compound  method  carbon–carbon distance in the transition structure (bond being broken) [Å]  magnitude of the imaginary vibrational wavenumber at the saddle point, slab kept rigid [cm-1]  total net Bader charge of the adsorbed species in the TS geometry [e]  zero-point energy contribution to the forward activation barrier [eV]
elementary step CH$_3$C(O)$_2$CHC(C)O* + * → CH$_3$C(CH)(O)O* + CCO* on Ru(10$\bar{1}$1)  rev-vdW-DF2  2.10  482  -1.79  -0.08
the reaction CHCHCO* → C2H2* + CO* on Rh(211)  rev-vdW-DF2  1.77  383  -0.55  -0.07
elementary step CH$_3$C* + * → CH$_3$* + C* on Mo(321)  rev-vdW-DF2  2.12  437  -1.21  -0.08
elementary step CH$_3$CH* + * → CH$_3$* + CH* on Ir(111)  rev-vdW-DF2  1.85  480  -0.22  -0.06